Calculated properties

harmonic transition-state theory on rev-vdW-DF2 run on adsorbed AlCl3 → adsorbed AlCl2 + adsorbed Cl on Al/Sc-terminated Al3Sc(111) bearing 2.5 acac ligands per nm², 2.03 nm² cell, acac: acetylacetonate (remark: this method missed its lab check on clean surfaces' barriers; the layer rearranges into a higher form than its reference, and a lower one may exist; the barrier may be too high, as the path starts above the reactants' lowest state; may be too fast, as any rise to the separated fragments isn't counted) finished: log10 of the forward rate constant in s⁻¹ (200 °C) = 6.0, log10 of the forward rate constant in s⁻¹ (300 °C) = 7.1, log10 of the forward rate constant in s⁻¹ (400 °C) = 7.9
DFT-r2SCAN run on amorphous Ga-Zn-O with Ga:Zn = 5:1, Ga atom (bonded to 5 O; 3.27 Å from the defect) at an O vacancy holding two H (charge 0; as two H on metals; the missing O was bonded to 3 Ga; nearest metals Ga at 1.9 Å, Ga at 2.1 Å, Ga at 2.6 Å, Ga at 3.0 Å and Ga at 3.4 Å) (remark: not checked against measurements; a learned potential made the glass; with the core hole its sign may differ) finished: initial-state Ga 1s binding-energy shift (relative to its element's mean in the defect-free film) = -0.08 eV, initial-state Ga 1s binding-energy shift (relative to the same atom without the defect) = 0.07 eV
DFT-HSE06 run on cubic Y2O3 (space group Ia-3), Fe on Y's site, on the Y site with 6 O neighbours at a mean 2.28 Å, net spin 4 μB at charge +1 and 5 μB at charge 0 (remark: such values missed their lab check) finished: relaxation energy (charge +1, from the geometry of charge 0) = 1.03 eV, Huang Rhys factor (charge +1, from the geometry of charge 0) = 24, effective phonon energy (charge +1, along the +1/0 configuration coordinate) = 37 meV, relaxation energy (charge 0, from the geometry of charge +1) = 1.39 eV, Huang Rhys factor (charge 0, from the geometry of charge +1) = 35, effective phonon energy (charge 0, along the +1/0 configuration coordinate) = 35 meV
r2SCAN on r2SCAN+rVV10 geometries run on fluorosilicate glass (SiOF) with 7 atomic percent fluorine (model composition Si36F8O68), reaction Si-O + H2S → Si-SH + H-O of one molecule with one Si-O bond, representative scissile bond of 1.62 Å, attacked Si center 4-fold coordinated by O, departing O 2-fold by Si with a bond angle of 142° (remark: barely checked against measurements; the glass is a bond-switching model; probably about 0.2 eV too low, to judge by coupled cluster on molecules) finished: transition-state energy (relative to the free gas and the empty glass) = 2.52 eV, activation barrier (from the molecule's lowest state beside the bond) = 2.69 eV
rev-vdW-DF2 run on the reaction NiCl2* → NiCl* + Cl* on Al/Ni-terminated NiAl(110) precovered with 12.8 H per nm², 0.94 nm² cell (remark: the barrier may be too high, as the path starts above the reactants' lowest state; the saddle has no imaginary mode on a rigid slab; the layer rearranges into a higher form than its reference, and a lower one may exist) finished: Ni-Cl distance in the transition state (breaking bond) = 3.13 Å, net Bader charge on the adsorbate in the transition state = -1.48 e, zero-point correction to the forward barrier = -0.01 eV
DFT-HSE06 run on zinc and molybdenum co-doped tetragonal-phase ZrO2 (P42/nmc), at 6.25% and 6.25% of cation sites, respectively, relaxed lattice parameters and positions (zero stress), one Zr28Zn2Mo2O64 SQS, no configurational averaging (remark: not checked against measurements; the tetragonal cell is distorted, and is tetragonal only on average) finished: shortest edge of the pseudocubic cell = 5.077 Å, middle edge of the pseudocubic cell = 5.098 Å, longest edge of the pseudocubic cell = 5.214 Å
G0W0@ωB97X-D3(BJ)//ωB97X-D3(BJ) run on gaseous Nb(NEt2)3, name: tris(diethylamido)niobium (remark: not checked against measurements) finished: binding energy of occupied level 25 (counted from the highest, with levels of like energy grouped) = 22.5 eV, binding energy of occupied level 26 (counted from the highest, with levels of like energy grouped) = 24.1 eV, binding energy of occupied level 27 (counted from the highest, with levels of like energy grouped) = 26.8 eV, binding energy of occupied level 28 (counted from the highest, with levels of like energy grouped) = 37.9 eV
DFT-HSE06 run on MgO (space group Fm-3m), B on Mg's site next to Ti on Mg's site, charge 0, spin 3/2, about C1 symmetry, nucleus: Mg with 6 O at 2.02 to 2.12 Å and 1 B at 2.53 Å, 4.26 Å from the atom with the most spin (remark: a state with opposed spins is lower; the ground state is unsure; the isotropic part lacks core polarization) finished: isotropic ²⁵Mg hyperfine coupling a = -1.33 MHz, axial ²⁵Mg hyperfine coupling b (A∥ = a + 2b) = -0.07 MHz
DFT-PBEsol run on wurtzite GaN with Ca on 8.33% of the cation sites and Si on 8.33% of the cation sites, (0001) film at 0% biaxial strain, one quasi-random Ga40Ca4Si4N48 cell, single domain (remark: not checked against measurements) finished: piezoelectric constant e33 = 0.77 C/m², piezoelectric constant e31 = -0.39 C/m², piezoelectric constant e15 = -0.33 C/m², piezoelectric constant e31,f of a clamped film = -0.63 C/m²
r2SCAN+rVV10//rev-vdW-DF2 run on reaction IrCp(CO)2* → IrCp(CO)* + CO* on Ir(111) precovered with 7.4 O per nm², in-plane cell area 1.61 nm² (remark: the same calculation in rev-vdW-DF2 missed its lab check on clean surfaces' barriers) finished: activation barrier from the adsorbed reactant = 0.03 eV, energy of the transition state relative to the gas-phase reactant = -2.85 eV
r2SCAN on r2SCAN+rVV10 geometries run on hydroxyl-terminated α-Al2O3(0001) at a bridging OH coverage of 15.3 nm⁻², C atom (in a molecule with no bond to the surface; bonded to 3 H and C) of intact adsorbed EtCOOH, surface coverage 0.73 nm⁻² finished: Bader charge of C (ground state) = 0.01 e, Bader charge of C (with the core hole, counting its charge) = -1.11 e, adsorbate's gain of Bader electrons with the core hole (which overstates the charge transfer) = 0.05
dielectric-dependent range-separated hybrid r2SCAN run on substitutional defect P_Cl in an unsupported BiOCl sheet one monolayer thick (remark: depends on the cell's size; the same atoms are lower as another defect; one charge is never the lowest in HSE06 (negative U); such values missed their lab check) finished: transition level above valence band (+1/0) = 2.54 eV, transition level below conduction band (+1/0) = 2.39 eV, transition level relative to the vacuum level (+1/0) = -6.26 eV
rev-vdW-DF2 run on OH-terminated α-cristobalite SiO2(101) with 4.9 single Si-OH groups per nm², band of the Si-O stretch of OH bonded to Si (2 modes per cell) at the reacting site before the step Hf-O-H* + InMe3 → Hf-O-InMe2* + CH4 (earlier: HfCl4 binds at O-H and loses Cl as HCl, then H2O replaces the grafted group's Cl with OH, releasing HCl (three times)), in-plane cell area of 1.6 nm² (remark: not checked against measurements) finished: infrared intensity (per cell, field normal to the surface) = 100 km/mol
TASK run on •N≡Al2Ga dangling bond with an added F, near the interface of Si3N4 on polar-face Al0.25Ga0.75N, 1.0 Å deep in Al0.25Ga0.75N, interface 2, N-face (000-1) Al0.25Ga0.75N/Si3N4 (remark: one site in one model; shallow levels aren't counted; a lower structure may be missing; the passivant doesn't stay bonded at the defect; the defect moves or rebonds away from this site; a nearby site is lower; a lower state of another sort isn't counted; its depth differs with its charge) finished: stable charge with the Fermi level at the VBM of Al0.25Ga0.75N = 0.00 e, stable charge with the Fermi level at the CBM of Al0.25Ga0.75N = -2 e
ωB97M-V/SMD//B3LYP-D4 run on reaction of HF2⁻(aq) with the low-k SiOCH model cluster Si(CH3)(OH)2-OSiH3 that cleaves the Si–O bond, associative pathway, 6 additional explicit waters, etchant concentration 1 mol/L (remark: this method missed its lab check; the change with temperature is unreliable) finished: Gibbs energy barrier at 80 °C (largest rise from the reactants or any minimum reached first) = 76.6 kJ/mol, log10 of the Eyring rate per bond in s⁻¹ (80 °C, 1 mol/L of etchant) = 1.5
r2SCAN ΔSCF on r2SCAN+rVV10 geometries run on fluorinated m-HfO2(001) with 7.6 bridging F/nm², surface Hf atom (bonded to 4 O and 2 F, and to F of the adsorbate; 0.8 Å below the adsorbate-free surface's top heavy atom) beside reacted NF3 (split into NO (with O from the slab, with no bond to the surface) and 3 × F (on Hf)), surface coverage 0.95 nm⁻² (remark: its lab check passed, but had no case like this; one of several forms of this termination; the surface is metastable, as it has a lower form; other products may be lower; less sure for a transition metal in a compound) finished: core-level Hf 4f7/2 binding-energy shift (relative to the substrate's own line) = 0.04 eV, initial-state part of the Hf 4f7/2 shift (relative to the substrate's own line) = -0.44 eV, final-state (screening) part of the Hf 4f7/2 shift (relative to the substrate's own line) = 0.48 eV